Calculated properties

1. beta-Gd2B4O9 (010), terminated by O over Gd, from the bulk band edges: HSE06 electron affinity -0.24 eV
2. Y3ScO6 (Ia-3), Ni on Sc's site: HSE06 charge-state transition level (+3/+1) referenced to the VBM 0.24 eV, charge-state transition level (+3/+1) under the CBM 5.13 eV, charge-state transition level (+1/0) referenced to the VBM 0.91 eV, charge-state transition level (+1/0) under the CBM 4.45 eV, charge-state transition level (0/-1) referenced to the VBM 1.21 eV, charge-state transition level (0/-1) under the CBM 4.16 eV